With optB88-vdW//r2SCAN+rVV10, we obtain for the reaction SiMe3(NHSiMe3) → C6H18NSi2* + H* (by C-H scission; SiMe3(NHSiMe3) = hexamethyldisilazane) on bare Ru(0001) (1.01 nm² cell) (remark: not checked against measurements) a ΔE_rxn (separated reactants → adsorbed products, surface annealed) of -1.50 eV. Calculations on the Mo(110) surface reaction step Al(CH3)3(s) + MoCl5(s) → Al(CH3)3Cl(s) + MoCl4(s), with (s) denoting an adsorbed surface species with optB88-vdW//rev-vdW-DF2 (remark: this method puts whole depositions too far uphill; a pose with a barely broken bond is lower) yield a ΔE_rxn (species adsorbed separately) of -0.38 eV.